Simulation summary

At the HISS level, MnVSe3 (P21/m) shows a calculated band gap of 0.00 eV.
At the PET-OMAD-S (machine-learned potential) level, CuGaPd<sub>4</sub> (C2/m, #12) shows a ΔE<sub>f</sub> of -0.38 eV atom⁻¹.
At the PET-MAD-S 1.6 (machine-learned potential) level, Ru<sub>2</sub>TaTi (Pmma, #51) ((010)-plane biaxial strain: +1%) shows an E<sub>strain</sub> of 2.919 meV per atom and an average of the two in-plane principal stresses (tension taken as positive) of 2.983 GPa.
At the LDA level, BiCd<sub>2</sub>PSe<sub>6</sub> (Cmc2<sub>1</sub>, #36) shows an effective mass of electrons of 0.69 mₑ.
At the PBEsol level, AlCa<sub>2</sub>O<sub>4</sub> (I4/mmm, #139) shows a ΔE<sub>f</sub> of -2.83 eV atom⁻¹.
At the mBJ level, RbKC2O2 (Cmcm) (+3% uniaxial strain along [010]) shows an effective mass of electrons of 0.72 mₑ.
At the PBEsol level, As<sub>3</sub>Bi<sub>4</sub>Ga<sub>8</sub>Sb (P3m1, #156) shows an atomic volume of 27.8 Å³/atom.
According to PBEsol, MgYCu2 (P63/mmc) (at 20 GPa) has a density of states within about 0.2 eV of the Fermi energy of 0.699 states/eV per atom.